DFT results

Within r²SCAN + SOC, ScZrFe<sub>10</sub> [Pmmm] is found to have a MCA constant of 0.017 MJ/m³ and a magneto-crystalline anisotropy energy E<sub>MCA</sub> of 0.0017 meV per magnetic atom.

BaAgAuSb<sub>2</sub> [I-4m2] was studied in r²SCAN+rVV10, where its EFG V<sub>zz</sub> (Ba) equals -0.37 ×10²¹ V/m².

Within r²SCAN, NaPuWMoO<sub>8</sub> [I-4] is found to have a Mo–O nearest-neighbor distance of 1.78 angstrom, a W–O nearest-neighbor distance of 1.79 angstrom, a Pu–O nearest-neighbor distance of 2.43 angstrom and a Na–O nearest-neighbor distance of 2.48 angstrom.

Co<sub>4</sub>B<sub>6</sub>O<sub>13</sub> [I-43m] (temp. 600 K) was studied in r²SCAN+U, where its frequency ω at which the normalized cumulative κ<sub>L</sub> reaches 50% equals 78 cm^-1 and its frequency ω at which the normalized cumulative κ<sub>L</sub> reaches 90% equals 274 cm^-1.

Within r²SCAN, Au-197 Mossbauer data on SrMg<sub>4</sub>Au [Pmma] is found to have a Mössbauer quadrupole splitting of gold of 0.59 mm/s, an EFG V<sub>zz</sub> (Au) of 4.92 ×10²¹ V/m² and an asymmetry parameter η of the Au EFG tensor of 0.94.

PdIr<sub>2</sub>F<sub>9</sub> [P321] was studied in r²SCAN, where its EFG V<sub>zz</sub> (Ir) equals 15.9 ×10²¹ V/m², its asymmetry parameter η of the Ir EFG tensor equals 0.00, its Ir quadrupolar coupling magnitude equals 314 MHz and its highest Ir NQR frequency equals 157 MHz.

Li<sub>2</sub>WO<sub>3</sub>(TeO<sub>3</sub>) [P2<sub>1</sub>/c] was studied in r²SCAN, where its hole-polaron mass m<sub>pol</sub> equals 5.4 m_0.

Ir-193 Mossbauer data on Ca<sub>2</sub>IrGa [R3m] was studied in r²SCAN+rVV10, where its Mössbauer quadrupole splitting of iridium equals 2.26 mm/s, its EFG V<sub>zz</sub> (Ir) equals 14.6 ×10²¹ V/m² and its asymmetry parameter η of the Ir EFG tensor equals 0.00.

silicon (100) on bismuth oxyfluoride (001) was studied in r²SCAN+rVV10 with HSE06 band edges (remark: this method missed its lab check), where its conduction band offset of Si with respect to BiOF equals 0.84 eV.

Within r²SCAN, Sc<sub>6</sub>NiRu [I4/mmm] is found to have a number of electrons outside the atoms per formula unit of 0.21.

Within r²SCAN, Zr<sub>2</sub>RhIr [Cmcm] is found to have an EFG V<sub>zz</sub> (Ir) of 19.6 ×10²¹ V/m², an asymmetry parameter η of the Ir EFG tensor of 0.53, an Ir quadrupolar coupling magnitude of 386 MHz and a highest Ir NQR frequency of 202 MHz.

Within r²SCAN+rVV10, C<sub>6</sub>H<sub>8</sub>CoO<sub>4</sub> [C2/c] is found to have a mean net atomic charge of Co from Bader analysis of 1.43 e, a mean net atomic charge of H from Bader analysis of 0.03 e, a mean net atomic charge of C from Bader analysis of 0.56 e and a mean net atomic charge of O from Bader analysis of -1.26 e.

Ti<sub>Nb</sub> in corundum-type Mg<sub>4</sub>Nb<sub>2</sub>O<sub>9</sub> (at the chemical potential limit most favorable to the defect) was studied in r²SCAN with HSE06 band edges, where its defect formation energy at mid-gap equals 0.51 eV.

Within r²SCAN, aluminate sodalite Ca<sub>4</sub>Al<sub>6</sub>O<sub>12</sub>Te (temp. 300 K) is found to have a frequency ω at which the normalized cumulative κ<sub>L</sub> reaches 50% of 54 cm^-1.

Within r²SCAN, La<sub>2</sub>AuGa<sub>3</sub>Al<sub>4</sub> [P-4m2] is found to have an Au quadrupolar coupling magnitude of 280 MHz and a highest Au NQR frequency of 140 MHz.

Within r²SCAN, the 197Au Mössbauer spectrum of Mg11Au4In9 [Cmmm] is found to have a Mössbauer quadrupole splitting of gold of 1.00 mm/s, an EFG V<sub>zz</sub> (Au) of 9.22 ×10²¹ V/m² and an asymmetry parameter η of the Au EFG tensor of 0.41.

Within r²SCAN + SOC, Ca<sub>2</sub>CdAs<sub>2</sub> [Cmc2<sub>1</sub>] is found to have a thermoelectric power of the undoped crystal parallel to the a axis at 600 K of -417 μV K⁻¹, an intrinsic Seebeck coefficient along the b axis at 600 K of -362 μV K⁻¹ and an undoped c-axis Seebeck coefficient at 600 K of -531 μV K⁻¹.

Within r²SCAN + SOC, Ti<sub>3</sub>VCo<sub>2</sub> [P4/mmm] is found to have a MCA constant of -0.16 MJ/m³ and a magneto-crystalline anisotropy energy E<sub>MCA</sub> of -0.027 meV per magnetic atom.

Os<sub>2</sub>OF<sub>8</sub> [C2/m] was studied in r²SCAN+rVV10, where its EFG V<sub>zz</sub> (Os) equals -27.8 ×10²¹ V/m², its asymmetry parameter η of the Os EFG tensor equals 0.49, its Os quadrupolar coupling magnitude equals 578 MHz and its highest Os NQR frequency equals 300 MHz.

Au-197 Mossbauer data on Th<sub>2</sub>Co<sub>2</sub>Au [Cmmm] was studied in r²SCAN, where its Mössbauer quadrupole splitting of gold equals -4.51 mm/s, its EFG V<sub>zz</sub> (Au) equals -42.5 ×10²¹ V/m² and its asymmetry parameter η of the Au EFG tensor equals 0.07.

Within r²SCAN with HSE06 band edges, Co on Sc's site in Sr2ScSbO6 [P21/c] (in the growth that favours it most) (remark: further charges may be stable) is found to have a formation energy at the VBM for charge state +4 of -1.52 eV, a formation energy at the VBM for charge state +2 of -1.31 eV and a formation energy at the VBM for charge state +1 of -0.64 eV.

Within r²SCAN with HSE06 band edges, Ge<sub>Hf</sub> in scheelite-type HfGeO<sub>4</sub> (remark: further charges may be stable) is found to have a trap level E<sub>t</sub> − E<sub>v</sub> (4+/3+) of 0.85 eV.

Within HSE06 + SOC, 2H β-GaSe is found to have a 900 K thermoelectric power (TEP) without doping of -133 μV K⁻¹.

Mn<sub>3</sub>SiS<sub>2</sub>F<sub>6</sub> [C2] was studied in r²SCAN+U, where its number of electrons in occupied 2p states per F atom equals 5.7 and its occupied F 2p band centre relative to the VBM equals -5.53 eV.

Within r²SCAN, Ir-193 Mossbauer data on MnNi<sub>6</sub>Ir [P4/mmm] is found to have a Mössbauer quadrupole splitting of iridium of 0.54 mm/s, an EFG V<sub>zz</sub> (Ir) of 3.53 ×10²¹ V/m² and an asymmetry parameter η of the Ir EFG tensor of 0.00.

Zr on Hf's site in cotunnite HfO2 [Pnma] (in the growth that favours it most) was studied in r²SCAN with HSE06 band edges (remark: further charges may be stable), where its formation energy at the VBM for charge state 0 equals 0.39 eV.

Pm on Ca's site in Ca2ZrO4 [Pbam] was studied in r²SCAN with HSE06 band edges (remark: further charges may be stable; 4f levels left out), where its trap level E<sub>t</sub> − E<sub>v</sub> (+/0) equals 4.84 eV.

Within r²SCAN with HSE06 band edges, La<sub>Ba</sub> in rocksalt BaO (at the chemical potential limit most favorable to the defect) (remark: further charges may be stable) is found to have a formation energy at the VBM for charge state +1 of -3.21 eV and a formation energy at the VBM for charge state 0 of 0.11 eV.

Within r²SCAN, Y<sub>2</sub>CoGe [Amm2] is found to have a spin-wave stiffness of 840 meV Å² and an exchange stiffness coefficient of 3.4 pJ/m.

Within r²SCAN, Sm<sub>2</sub>Be<sub>2</sub>GeO<sub>7</sub> [P-42<sub>1</sub>m] (remark: signs depend on the cell's orientation) is found to have a lattice contribution to the linear electro-optic coefficient r<sub>63</sub> of -0.02 pm/V and a lattice contribution to the linear electro-optic coefficient r<sub>41</sub> of 0.05 pm/V.

Within r²SCAN + SOC, LaFeCoGe2 [I-4m2] is found to have a MCA constant of 0.98 MJ/m³ and a magneto-crystalline anisotropy energy E<sub>MCA</sub> of 0.27 meV per magnetic atom.

NaZnPO4 [P21/c] (at 300 K) was studied in r²SCAN, where its frequency ω at which the normalized cumulative κ<sub>L</sub> reaches 90% equals 117 cm^-1.